When LaNi2Sn2 (I4/mmm) (crystal structure from r2SCAN) is calculated with LAK, the (ρ₀λ)_a, constant mean free path is 13.4 ×10⁻¹⁶ Ω m², the resistivity–mean free path product for transport along c, constant-λ approximation is 10.7 ×10⁻¹⁶ Ω m² and the resistivity × mean free path (constant MFP, based on direction-averaged conductivity) is 12.3 ×10⁻¹⁶ Ω m².